First-principles data

- Pt4InBi3 (P-6m2): r²SCAN modulus of elasticity in shear 36 GPa, tensile modulus 98 GPa
- monoclinic InSb2S4Cl (#12): r2SCAN+rVV10 modulus of elasticity in shear 21 GPa, tensile modulus 52 GPa
- rhombohedral CoPtO2 (#166): r²SCAN modulus of elasticity in shear 118 GPa, tensile modulus 308 GPa
- D0a TiCu3: r²SCAN modulus of elasticity in shear 58 GPa, tensile modulus 156 GPa
- orthorhombic LaYTe4S2 (#38): r2SCAN+rVV10 modulus of elasticity in shear 27 GPa, tensile modulus 68 GPa
- tetragonal KMgHF2 (#123): r2SCAN+rVV10 modulus of elasticity in shear 46 GPa, tensile modulus 111 GPa
- monoclinic FePO4: r2SCAN+U modulus of elasticity in shear 31 GPa, tensile modulus 79 GPa
- hexagonal PbAs2O6 (#193): r²SCAN modulus of elasticity in shear 57 GPa, tensile modulus 148 GPa
- Zr8Re (R-3): r²SCAN modulus of elasticity in shear 16 GPa, tensile modulus 45 GPa
- monoclinic Cu3Ga2VO6 (#12): r2SCAN+U modulus of elasticity in shear 56 GPa, tensile modulus 151 GPa
- Nb2CAs MAX phase: r²SCAN modulus of elasticity in shear 131 GPa, tensile modulus 327 GPa
- hexagonal W2Re2CN (#187): r²SCAN modulus of elasticity in shear 224 GPa, tensile modulus 567 GPa
- monoclinic Zn4Sn2SeS3Cl8 (#6): r2SCAN+rVV10 modulus of elasticity in shear 12 GPa, tensile modulus 31 GPa
- cubic Rb2WO3(TeO3) (#215): r²SCAN modulus of elasticity in shear 18 GPa, tensile modulus 47 GPa
- cubic Sc3AgN (#221): r²SCAN modulus of elasticity in shear 61 GPa, tensile modulus 154 GPa
- perovskite-type CdGeO3: r²SCAN modulus of elasticity in shear 111 GPa, tensile modulus 283 GPa